Calculated properties

DFT-HSE06 run on monoclinic zirconium dioxide, Cl–La complex (Cl_O–La_Zr), charge -1, spin 1/2, on the O site with 3 Zr at a mean 2.09 Å, about C1 symmetry, nucleus: Zr with 7 O at 2.06 to 2.30 Å, 3.09 Å from the atom with the most spin (remark: hardly checked against measurements for such a metal; the orbital term is left out, and may be large; the isotropic part lacks core polarization) finished: b(⁹¹Zr) (axial hf coupling, A∥ = a + 2b) = -7.00 MHz